DFT results

Calculations on the reaction C (second layer) + Ge (top layer) → C (top layer) + Ge (second layer) (direct exchange between the top two layers; the two bonded atoms swap places directly, with no adatom or vacancy to help) on Cl-covered Ge(001)-2×1 (2.56 nm² surface cell) with r2SCAN+rVV10 (remark: not checked against measurements) yield an E$_a$ of 2.57 eV and an E$_a$,rev of 1.95 eV.